Simulation summary

C10H10F6N2O4 (space group #14); r2SCAN+rVV10 shifted to the HSE06 gap; refractive index at 589 nm (at 24° from c): 1.51; refractive index at 589 nm (along b): 1.63; refractive index at 589 nm (at 13° from a): 1.63
GdYO2S (space group #156); r2SCAN shifted to the HSE06 gap; refractive index at 589 nm (across c): 2.22; refractive index at 589 nm (along c): 2.23
Y2BiF11 (space group #72); r2SCAN shifted to the HSE06 gap; refractive index at 589 nm (along a): 1.59; refractive index at 589 nm (along b): 1.57; refractive index at 589 nm (along c): 1.52
CsNa2TiBr6 (space group #1); r2SCAN+U+rVV10 shifted to the HSE06 gap; refractive index at 589 nm (at 25° from b): 1.83; refractive index at 589 nm (at 21° from a): 1.84; refractive index at 589 nm (at 13° from c): 1.86
Na4HfO4 (space group #2); r2SCAN shifted to the HSE06 gap; refractive index at 589 nm (at 40° from a): 1.66; refractive index at 589 nm (at 26° from b): 1.67; refractive index at 589 nm (at 13° from c): 1.68
C4H5FO2 (space group P21/c); r2SCAN+rVV10 shifted to the HSE06 gap; refractive index at 589 nm (along b): 1.63; refractive index at 589 nm (at 23° from a): 1.63; refractive index at 589 nm (at 46° from c): 1.74
strontium hafnium sulfide (SrHfS3) (space group #12); r2SCAN shifted to the HSE06 gap; refractive index at 589 nm (at 36° from a): 2.48; refractive index at 589 nm (at 40° from c): 2.73; refractive index at 589 nm (along b): 2.83
C4H6CuO5 (space group #31); r2SCAN+rVV10 shifted to the HSE06 gap; refractive index at 589 nm (along a): 1.69; refractive index at 589 nm (along b): 1.63; refractive index at 589 nm (along c): 1.63
C3H4N6O4 (space group #33); r2SCAN+rVV10 shifted to the HSE06 gap; refractive index at 589 nm (along a): 2.37; refractive index at 589 nm (along b): 2.11; refractive index at 589 nm (along c): 2.61
FrLi2Bi (space group #59); r2SCAN shifted to the HSE06 gap with spin–orbit coupling; refractive index at 589 nm (along a): 3.49; refractive index at 589 nm (along b): 3.26; refractive index at 589 nm (along c): 3.11
C28H16N4O2S2 (space group P-1); r2SCAN+rVV10 shifted to the HSE06 gap; refractive index at 589 nm (at 28° from b): 1.54; refractive index at 589 nm (at 30° from a): 1.15; refractive index at 589 nm (at 27° from c): 2.18
La2WO6 (space group #13); r2SCAN shifted to the HSE06 gap; refractive index at 589 nm (along b): 2.13; refractive index at 589 nm (at 44° from a): 2.13; refractive index at 589 nm (at 31° from c): 2.22
Ba3Al2N4 (space group #52); r2SCAN shifted to the HSE06 gap; refractive index at 589 nm (along a): 2.50; refractive index at 589 nm (along b): 2.48; refractive index at 589 nm (along c): 2.54
CdAl2Se2S2 (space group #5); r2SCAN shifted to the HSE06 gap; refractive index at 589 nm (along b): 2.34; refractive index at 589 nm (at 10° from a): 2.35; refractive index at 589 nm (at 54° from c): 2.40
RbAuO (space group #139); r2SCAN shifted to the HSE06 gap; refractive index at 589 nm (across c): 2.12; refractive index at 589 nm (along c): 1.91
Pb2OClF (space group #67); r2SCAN shifted to the HSE06 gap; refractive index at 589 nm (along a): 2.19; refractive index at 589 nm (along b): 2.19; refractive index at 589 nm (along c): 2.16
CaMg3O4 (space group #47); r2SCAN shifted to the HSE06 gap; refractive index at 589 nm (along a): 1.77; refractive index at 589 nm (along b): 1.78; refractive index at 589 nm (along c): 1.77
AgInSnSe3 (space group #63); r2SCAN+rVV10 shifted to the HSE06 gap; refractive index at 589 nm (along a): 4.68; refractive index at 589 nm (along b): 4.87; refractive index at 589 nm (along c): 4.82
Mg2VF6 (space group P42/mnm); r2SCAN+U shifted to the HSE06 gap; refractive index at 589 nm (across c): 1.44; refractive index at 589 nm (along c): 1.45
CsTmMnBr6 (space group #149); r2SCAN+U+rVV10 shifted to the HSE06 gap; refractive index at 589 nm (across c): 1.78; refractive index at 589 nm (along c): 1.77
LiMgInCl6 (space group #163); r2SCAN shifted to the HSE06 gap; refractive index at 589 nm (across c): 1.80; refractive index at 589 nm (along c): 1.78
LaPaN2Se (space group #107); r2SCAN shifted to the HSE06 gap; refractive index at 589 nm (across c): 3.19; refractive index at 589 nm (along c): 2.93
VP2O7 (space group #43); r2SCAN+U shifted to the HSE06 gap; refractive index at 589 nm (along a): 1.63; refractive index at 589 nm (along b): 1.63; refractive index at 589 nm (along c): 1.79
BaAgPoF (space group #129); r2SCAN+rVV10 shifted to the HSE06 gap; refractive index at 589 nm (across c): 3.00; refractive index at 589 nm (along c): 2.82
K3Sr2NpS6 (space group #12); r2SCAN+rVV10 shifted to the HSE06 gap; refractive index at 589 nm (nearly perpendicular to the ab plane): 2.18; refractive index at 589 nm (along b): 2.30; refractive index at 589 nm (at 4° from a): 2.34
Sr2NiHfS5 (space group #36); r2SCAN shifted to the HSE06 gap; refractive index at 589 nm (along a): 3.09; refractive index at 589 nm (along b): 2.71; refractive index at 589 nm (along c): 2.62
brenkite (Ca2(CO3)F2); r2SCAN shifted to the HSE06 gap; refractive index at 589 nm (along a): 1.63; refractive index at 589 nm (along b): 1.65; refractive index at 589 nm (along c): 1.55 [measured: refractive index = 1.59 (brenkite, at 589 nm, middle principal value)]
RbTi4O8 (space group #8); r2SCAN+U shifted to the HSE06 gap; refractive index at 589 nm (nearly perpendicular to the ab plane): 1.48; refractive index at 589 nm (at 18° from b): 2.10; refractive index at 589 nm (at 20° from a): 2.12
Al(SH)S (space group #6); r2SCAN+rVV10 shifted to the HSE06 gap; refractive index at 589 nm (along b): 2.06; refractive index at 589 nm (at 38° from a): 2.09; refractive index at 589 nm (at 38° from c): 2.09
Sr4CoMn2O9 (space group #1); r2SCAN+U shifted to the HSE06 gap; refractive index at 589 nm (nearly perpendicular to the ac plane): 2.11; refractive index at 589 nm (at 3° from c): 2.11; refractive index at 589 nm (along a): 2.24
Pb2HgO2BrCl (space group Cm); r2SCAN shifted to the HSE06 gap; refractive index at 589 nm (nearly perpendicular to the ab plane): 2.27; refractive index at 589 nm (along b): 2.33; refractive index at 589 nm (at 3° from a): 2.38
Ba3YPtRuO9 (space group C2/m); r2SCAN shifted to the HSE06 gap; refractive index at 589 nm (along b): 2.38; refractive index at 589 nm (at 6° from a): 2.42; refractive index at 589 nm (nearly perpendicular to the ab plane): 3.16